formula & system & functional & remark & result \\
\hline
bare Ru(0001) slab & reaction [C11H19O2]* + Hf(NMe2)4 → NMe2* + [C11H19O2]Hf(NMe2)3* (Hf(NMe2)4 = tetrakis(dimethylamido)hafnium) at a full inhibitor layer of 2,2,6,6-tetramethyl-3,5-heptanedione (enol) (bound by Hthd → C11H19O2* + ½ H2; 1.9 per nm²), 1.57 nm² periodic slab model & r2SCAN+rVV10 & not checked against measurements; from a constrained structure, not a true saddle & E$_{TS}$ − E(separated reactants) 2.46 eV; activation energy from the adsorbed state 3.14 eV \\
bare Mo(110) slab & reaction Mo(NtBu)2(NMe2)2 → Mo(NtBu)2(NMe2)* + NMe2* (Mo(NtBu)2(NMe2)2 = bis(tert-butylimido)bis(dimethylamido)molybdenum) at a full inhibitor layer of acetylacetone (enol) (bound by Hacac → C5H7O2* + ½ H2; 3.3 per nm²), 1.54 nm² periodic slab model & optB88-vdW//r2SCAN+rVV10 & not checked against measurements; from a constrained structure, not a true saddle & E$_{TS}$ − E(separated reactants) 4.75 eV; activation energy from the adsorbed state 5.74 eV; ΔE‡ shift of the TS level by the inhibitor (inhibited − uninhibited, best site on each) 8.78 eV \\
amorphous TiO$_{2}$ with 4.1 OH/nm² & reaction O-H* + MoCl5 → O-MoCl4* + HCl, 1.46 nm² periodic slab model & HSE06-D3(BJ)//r2SCAN+rVV10 & r2SCAN+rVV10 missed its lab check on barriers; one patch of a glass that a learned potential made & E$_{TS}$ − E(separated reactants) -1.12 eV \\
amorphous HfO$_{2}$ with 6.7 OH/nm² & reaction O-H* + Hf(NMe2)4 → O-Hf(NMe2)3* + HNMe2 (Hf(NMe2)4 = tetrakis(dimethylamido)hafnium) at a full inhibitor layer of trimethoxy(propyl)silane (bound by Si(nPr)(OMe)3 + H* → SiC5H13O2* + CH4O; 2.5 per nm²), 1.19 nm² periodic slab model & r2SCAN+rVV10 & not checked against measurements; an unconfirmed saddle; one patch of a glass that a learned potential made & E$_{TS}$ − E(separated reactants) 1.74 eV; activation energy from the adsorbed state 2.43 eV; ΔE‡ shift of the TS level by the inhibitor (inhibited − uninhibited, best site on each) 3.80 eV \\
amorphous SiO$_{2}$ with 4.1 OH/nm² & reaction O-[C5H13O2Si]* + Hf(NEtMe)4 → O-Hf(NEtMe)3* + [C5H13O2Si]NEtMe (Hf(NEtMe)4 = tetrakis(ethylmethylamido)hafnium) at a full inhibitor layer of trimethoxy(propyl)silane (bound by Si(nPr)(OMe)3 + H* → SiC5H13O2* + CH4O; 2.8 per nm²), less one molecule per cell,, 1.45 nm² periodic slab model & r2SCAN+rVV10 & not checked against measurements; one patch of a glass that a learned potential made; the slab has a lower form & E$_{TS}$ − E(separated reactants) 1.10 eV; ΔE$_{rxn}$ (separated reactants → adsorbed products) 0.54 eV; reaction energy to the fully separated products, referenced to the separated reactants -0.46 eV \\
amorphous Ta2O5 with 4.7 OH per nm² & reaction MoCl5 → MoCl4* + Cl* at a full inhibitor layer of ethanol (bound by EtOH + OH* → C2H5O* + H2O; 4.7 per nm²), 1.27 nm² cell & r2SCAN+rVV10 & not checked against measurements; an unconfirmed saddle; one patch of a glass that a learned potential made; the slab has a lower form & E$_{TS}$ − E(separated reactants) -0.36 eV; activation energy from the adsorbed state 0.19 eV \\
amorphous Hf2Si2O5N2 & reaction Hf-O + H2O → Hf-OH + H-O of one molecule with one Hf-O bond, at one 1.89 Å bond picked as typical, with the attacked Hf bonded to 3 O and 2 N, and the leaving O to 1 Si and 1 Hf at an angle of 157° to the bond & r2SCAN on r2SCAN+rVV10 geometries & barely checked against measurements; a learned potential made the glass; probably about 0.2 eV too low, to judge by coupled cluster on molecules; the search is unsure in glasses with a metal; the attacked bond doesn't fully break & transition-state energy relative to the gas-phase molecule and pristine glass 1.21 eV; activation barrier ΔE‡ referenced to the molecule's most stable precursor state at the bond 1.49 eV \\
bare W(110) slab & reaction Hf(MeCp)2Me(OMe) → C14H19HfO* + H* (by C-H scission; Hf(MeCp)2Me(OMe) = methoxo(methyl)bis(methylcyclopentadienyl)hafnium) at a full inhibitor layer of pyridine (bound by pyridine → C5H4N* + ½ H2; 4.7 per nm²), 1.48 nm² periodic slab model & r2SCAN+rVV10 & not checked against measurements; the inhibitors move aside, over an unknown barrier & E$_{TS}$ − E(separated reactants) 2.05 eV; activation energy from the adsorbed state 2.76 eV; ΔE‡ shift of the TS level by the inhibitor (inhibited − uninhibited, best site on each) 4.99 eV \\
amorphous Al2O3 with 7.2 OH per nm² & reaction [C2H3O2]* + AlMe2(OiPr) → Me* + [C2H3O2]AlMe(OiPr)* (AlMe2(OiPr) = isopropoxodimethylaluminium) at a full inhibitor layer of acetic acid (bound by AcOH + OH* → C2H3O2* + H2O; 5.4 per nm²), less one molecule per cell,, 1.11 nm² cell & optB88-vdW//r2SCAN+rVV10 & not checked against measurements; an unconfirmed saddle; one patch of a glass that a learned potential made; the reference layer relaxed to a lower form; the slab has a lower form & E$_{TS}$ − E(separated reactants) 0.24 eV; activation energy from the adsorbed state 1.93 eV \\
clean TiN(100) surface & reaction [C4H10O3Si]H* + Ru(EtCp)2 → [C4H10O3Si]Ru(EtCp)* + EtCpH (Ru(EtCp)2 = bis(ethylcyclopentadienyl)ruthenium) at a full inhibitor layer of butyltrihydroxysilane (bound by Si(nBu)(OH)3 → SiC4H11O3* + ½ H2; 5.6 per nm²), less one molecule per cell,, 1.78 nm² periodic slab model & optB88-vdW//r2SCAN+rVV10 & not checked against measurements; from a constrained structure, not a true saddle & E$_{TS}$ − E(separated reactants) 5.28 eV; activation energy from the adsorbed state 6.14 eV \\
amorphous WO$_{3}$ with 4.1 OH/nm² (model of the native oxide on W) & reaction O-H* + Ru(tmm)(CO)3 → O-Ru(CO)3(tmm·H)* (Ru(tmm)(CO)3 = tricarbonyl(trimethylenemethane)ruthenium) at a full inhibitor layer of acetic acid (bound by AcOH + OH* → C2H3O2* + H2O; 3.4 per nm²), 1.46 nm² periodic slab model & rev-vdW-DF2//r2SCAN+rVV10 & not checked against measurements; an unconfirmed saddle; one patch of a glass that a learned potential made & E$_{TS}$ − E(separated reactants) 0.90 eV; activation energy from the adsorbed state 1.54 eV; ΔE‡ shift of the TS level by the inhibitor (inhibited − uninhibited, best site on each) 0.55 eV \\
monoclinic ZrO$_{2}$(-111), hydroxylated (4.5 bridging OH per nm²) & reaction O-H* + Ru(EtCp)2 → O-Ru(EtCp)* + EtCpH (Ru(EtCp)2 = bis(ethylcyclopentadienyl)ruthenium) at a full inhibitor layer of trimethoxy(propyl)silane (bound by Si(nPr)(OMe)3 + H* → SiC5H13O2* + CH4O; 2.3 per nm²), 1.33 nm² periodic slab model & rev-vdW-DF2//r2SCAN+rVV10 & not checked against measurements; from a constrained structure, not a true saddle & E$_{TS}$ − E(separated reactants) 4.29 eV; activation energy from the adsorbed state 4.86 eV; ΔE‡ shift of the TS level by the inhibitor (inhibited − uninhibited, best site on each) 3.41 eV \\
a-Si$_{3}$N$_{4}$ slab terminated by NH$_{2}$ (4.3 nm⁻²) and NH (4.3 nm⁻²) & reaction [C5H7O2]* + Ru(EtCp)2 → EtCp* + [C5H7O2]Ru(EtCp) (Ru(EtCp)2 = bis(ethylcyclopentadienyl)ruthenium) at a full inhibitor layer of acetylacetone (enol) (bound by Hacac + NH2* → C5H7O2* + NH3; 3.4 per nm²), 1.16 nm² periodic slab model & HSE06-D3(BJ)//r2SCAN+rVV10 & not checked against measurements; from a constrained structure, not a true saddle; its edge-sharing tetrahedra may be unusually reactive; one patch of a glass that a learned potential made; the slab has a lower form & E$_{TS}$ − E(separated reactants) 7.54 eV; activation energy from the adsorbed state 8.30 eV \\
AlN(0001) with 0.75 ML NH$_{2}$ + 0.25 ML NH$_{3}$ on the surface Al atoms & reaction Mo(C6H6)2 → Mo(C6H6)* + C6H6, 1.00 nm² periodic slab model & optB88-vdW//r2SCAN+rVV10 & r2SCAN+rVV10 missed its lab check on barriers; a lower path may exist; a structure isn't fully relaxed; from a constrained structure, not a true saddle; the polar slab has an unscreened field & E$_{TS}$ − E(separated reactants) 1.12 eV \\
a-Zr$_{2}$Al$_{2}$O$_{7}$ & reaction Al-O + H2O → Al-OH + H-O of one molecule with one Al-O bond, scission of one typical 1.81 Å bond, first shell of attacked Al: 5 O, of departing O: 1 Al + 2 Zr, O-centered angles involving this bond 112° and 133° & r2SCAN+rVV10 & barely checked against measurements; a learned potential made the glass; other bonds change too; probably about 0.2 eV too low, to judge by coupled cluster on molecules; the search is unsure in glasses with a metal; the attacked bond doesn't fully break; a higher saddle may lie on the way & transition-state energy relative to the gas-phase molecule and pristine glass 1.09 eV \\
Si$_{46}$N$_{32}$C$_{26}$H$_{28}$ model of a-SiCN:H at 21 at% H & reaction Si-C + H2O → Si-OH + H-C of one molecule with one Si-C bond, at one 1.92 Å bond picked for a low transition state, with the attacked Si bonded to 1 H, 1 N and 2 C, and the leaving C to 1 H and 3 Si at angles of 97°, 112° and 133° to the bond & r2SCAN+rVV10 & barely checked against measurements; the glass is a bond-switching model; other bonds change too; this glass's gap and easiest reactions may be those of defects; probably about 0.2 eV too low, to judge by coupled cluster on molecules & transition-state energy relative to the gas-phase molecule and pristine glass 0.12 eV; activation barrier ΔE‡ referenced to the molecule's most stable precursor state at the bond 0.69 eV \\
bare Cu(111) slab & reaction Ru(EtCp)2 → C14H17Ru* + H* (by C-H scission; Ru(EtCp)2 = bis(ethylcyclopentadienyl)ruthenium) at a full inhibitor layer of methanethiol (bound by MeSH → CH3S* + ½ H2; 6.1 per nm²), less one molecule per cell,, 1.48 nm² periodic slab model & r2SCAN+rVV10 & not checked against measurements; an unconfirmed saddle; the inhibitors move aside, over an unknown barrier & E$_{TS}$ − E(separated reactants) 0.87 eV; activation energy from the adsorbed state 1.78 eV; ΔE‡ shift of the TS level by the inhibitor (inhibited − uninhibited, best site on each) 0.92 eV \\
Si$_{36}$N$_{22}$C$_{28}$H$_{54}$ model of a-SiCN:H at 39 at% H & reaction Si-H + HBr → Si-Br + H2 of one molecule with one Si-H bond, averaged over 3 representative bonds & r2SCAN on r2SCAN+rVV10 geometries & barely checked against measurements; the glass is a bond-switching model; probably about 0.2 eV too low, to judge by coupled cluster on molecules & transition-state energy relative to the gas-phase molecule and pristine glass 1.17 eV; activation barrier ΔE‡ referenced to the molecule's most stable precursor state at the bond 1.36 eV \\
borophosphosilicate glass (BPSG) with 3 B and 2 P atoms per 14 Si atoms (Si$_{28}$B$_{6}$P$_{4}$O$_{75}$ cell) & reaction P-O + H2 → P-H + H-O of one molecule with one P-O bond, at one 1.58 Å bond chosen for a low-energy saddle point, where the P under attack has 4 O neighbours and the leaving O has 1 P and 1 Si, its other bond lying at 122° to this one & PBE0-D3(BJ) on r2SCAN+rVV10 geometries & barely checked against measurements; the glass is a bond-switching model; probably about 0.2 eV too low, to judge by coupled cluster on molecules; the highest of 3 saddles; the H passes by way of another atom; a higher saddle may lie on the way & transition-state energy relative to the gas-phase molecule and pristine glass 0.91 eV; activation barrier ΔE‡ referenced to the molecule's most stable precursor state at the bond 0.98 eV \\
porous organosilicate glass (SiCOH) with two methyl groups to three Si (modelled as Si27C18O45H54) & reaction Si-O + H2 → Si-H + H-O of one molecule with one Si-O bond, at one 1.63 Å bond picked as typical, with the attacked Si bonded to 3 O and 1 C, and the leaving O to 2 Si at an angle of 133° to the bond & r2SCAN+rVV10 & barely checked against measurements; the glass is a bond-switching model; probably about 0.2 eV too low, to judge by coupled cluster on molecules & transition-state energy relative to the gas-phase molecule and pristine glass 2.68 eV; activation barrier ΔE‡ referenced to the molecule's most stable precursor state at the bond 2.76 eV \\